rev-vdW-DF2//r2SCAN+rVV10 gives bis(ethylcyclopentadienyl)ruthenium adsorbed on a full inhibitor layer of ethanethiol (bound by EtSH → C2H5S* + ½ H2; 6.3 per nm²) on bare Ru(0001) surface (1.57 nm² cell) (remark: not checked against measurements) a molecular adsorption energy (negative if bound) of -0.58 eV.

rev-vdW-DF2//r2SCAN+rVV10 gives MoO2Cl2 adsorbed on a full inhibitor layer of butylphosphonic acid (bound by BuPO3H2 → PC4H10O3* + ½ H2; 5.4 per nm²) on bare W(110) surface (1.48 nm² cell) (remark: not checked against measurements; the adsorbed precursor is ionized, so this holds only at about one per cell) a molecular adsorption energy (negative if bound) of -0.91 eV.

r2SCAN+rVV10 predicts that tetrakis(dimethylamido)hafnium adsorbed on a full inhibitor layer of trimethoxy(propyl)silane (bound by Si(nPr)(OMe)3 + H* → SiC5H13O2* + CH4O; 2.3 per nm²) on hydroxylated monoclinic ZrO2(-111) facet bearing 4.5 bridging OH groups per square nanometer (1.33 nm² cell) (remark: not checked against measurements; includes a rearrangement of the surface) has a molecular adsorption energy (negative if bound) of -0.67 eV.

r2SCAN+rVV10 gives H2O adsorbed on a full inhibitor layer of ethanol (bound by EtOH + OH* → C2H5O* + H2O; 5.9 per nm²) on amorphous HfO2 film surface with an areal OH density of 6.7/nm² (1.19 nm² cell) (remark: this method missed its lab check on layers' densities and losses; one patch of a glass that a learned potential made; the reference surface relaxed to a lower form) a molecular adsorption energy (negative if bound) of -1.13 eV.

HSE06-D3(BJ)//r2SCAN+rVV10 gives tetrakis(tert-butoxo)hafnium adsorbed on a full inhibitor layer of (dimethylamino)trimethylsilane (bound by SiMe3(NMe2) + H* → SiC3H9* + C2H7N; 2.8 per nm²) on amorphous SiO2 film surface with an areal OH density of 4.1/nm² (1.45 nm² cell) (remark: not checked against measurements; one patch of a glass that a learned potential made; the slab has a lower form) a molecular adsorption energy (negative if bound) of -0.89 eV.

RPBE//r2SCAN+rVV10 predicts that 1,3-dimethylimidazol-2-ylidene adsorbed on bare Cu(111) surface (0.88 nm² cell) (remark: not checked against measurements) has a molecular adsorption energy (negative if bound) of -0.36 eV.

rev-vdW-DF2//r2SCAN+rVV10 gives tetrakis(dimethylamido)titanium adsorbed on bare Co(0001) surface (0.84 nm² cell) (remark: this method missed its lab check on desorption; crowded by its periodic images) a molecular adsorption energy (negative if bound) of -1.79 eV.

r2SCAN+rVV10 predicts that MoOF4 adsorbed on amorphous WO3 with 4.1 OH per nm² (a model of tungsten's native oxide) (1.46 nm² cell) (remark: not checked against measurements; one patch of a glass that a learned potential made) has a molecular adsorption energy (negative if bound) of -1.05 eV.

rev-vdW-DF2//r2SCAN+rVV10 predicts that MoO2Br2 adsorbed on a full inhibitor layer of acetic acid (bound by AcOH → C2H3O2* + ½ H2; 5.6 per nm²) on bare TiN(100) (1.78 nm² cell) (remark: not checked against measurements; the adsorbed precursor is ionized, so this holds only at about one per cell) has a molecular adsorption energy (negative if bound) of -0.65 eV.

r2SCAN+rVV10 predicts that diethyl sulfide adsorbed on amorphous Si3N4 with 4.3 NH2 and 4.3 NH per 100 Å² of surface (1.16 nm² cell) (remark: not checked against measurements; one patch of a glass that a learned potential made; the slab has a lower form) has a molecular adsorption energy (negative if bound) of -0.66 eV.

r2SCAN+rVV10 predicts that methylsilane adsorbed on H/Si(110) (1 H on each first-layer Si) (1.25 nm² cell) (remark: not checked against measurements) has a molecular adsorption energy (negative if bound) of -0.20 eV.

r2SCAN+rVV10 gives H2 adsorbed on a full inhibitor layer of benzenethiol (bound by PhSH → C6H5* + S* + ½ H2; 2.0 per nm²) on bare Mo(110) surface (1.54 nm² cell) (remark: this method missed its lab check on layers' densities and losses) a molecular adsorption energy (negative if bound) of -0.08 eV.

rev-vdW-DF2//r2SCAN+rVV10 gives tricarbonyl(trimethylenemethane)ruthenium adsorbed on a full inhibitor layer of acetic acid (bound by AcOH + OH* → C2H3O2* + H2O; 4.1 per nm²) on OH-terminated a-MoO3 (4.1 OH/nm²) as a model for molybdenum native oxide (1.46 nm² cell) (remark: not checked against measurements; a structure isn't fully relaxed; one patch of a glass that a learned potential made; the reference layer relaxed to a lower form) a molecular adsorption energy (negative if bound) of -0.46 eV.

optB88-vdW//r2SCAN+rVV10 gives HfCl4 adsorbed on a full inhibitor layer of acetylacetone (enol) (bound by Hacac → C5H7O2* + H*; 2.6 per nm²), less one molecule per cell, on clean (001) surface of C54-TiSi2 (1.57 nm² cell) (remark: not checked against measurements; the slab has a lower form) a molecular adsorption energy (negative if bound) of -2.93 eV.

rev-vdW-DF2//r2SCAN+rVV10 predicts that bis(tert-butylimido)bis(dimethylamido)molybdenum adsorbed on a full inhibitor layer of aniline (bound by aniline + OH* → C6H6N* + H2O; 4.5 per nm²) on amorphous Al2O3 film surface with an areal OH density of 7.2/nm² (1.11 nm² cell) (remark: not checked against measurements; crowded by its periodic images; one patch of a glass that a learned potential made; the slab has a lower form) has a molecular adsorption energy (negative if bound) of -0.72 eV.

ωB97M-V//r2SCAN+rVV10 predicts that MoO2Cl2 adsorbed on a full inhibitor layer of (dimethylamino)trimethylsilane (bound by SiMe3(NMe2) + H* → SiC3H9* + C2H7N; 3.4 per nm²), less one molecule per cell, on amorphous InGaZnO4 film surface with an areal OH density of 6.9/nm² (1.16 nm² cell) (remark: not checked against measurements; one patch of a glass that a learned potential made; the slab has a lower form) has a molecular adsorption energy (negative if bound) of -1.39 eV.